crystal; space group; case; theory; EA [eV]
spinel zinc indium sulfide; -; (100) face, outermost layer half a layer of Zn, subsurface In2S4, from the bulk band edges; DFT-r2SCAN; 4.53
cubic intermetallic SrCaAuBi; F-43m; (111) face, outermost layer half a layer of Au, subsurface Ca, from the bulk band edges; DFT-HSE06; 2.78
cesium silver bismuth bromide double perovskite; -; (110) face, outermost layer half a layer of Br, subsurface Cs2AgBiBr2, from the bulk band edges; DFT-HSE06; 4.12
Nb4O5; P42/nmc; (201) surface, ending in 2 O over O, 2 O and Nb, from the bulk band edges; DFT-r2SCAN; 3.76
monoclinic SrCaO4; C2/m; (001) face, outermost layer O, subsurface Sr, from the bulk band edges; DFT-r2SCAN; 1.41
orthorhombic CuLaCaSe2S; Cmcm; (001) face, outermost layer half a layer of CaCuS, subsurface Se, from the bulk band edges; DFT-HSE06; 3.91
tetragonal CdBeGe2As4; I-4; (001) face, outermost layer half a layer of CdGe, subsurface 2 As, from the bulk band edges; DFT-HSE06; 3.46
sillimanite-type lithium zinc fluorosulfate; -; (100) face, outermost layer O, subsurface ZnSO2, from the bulk band edges; DFT-r2SCAN; 3.16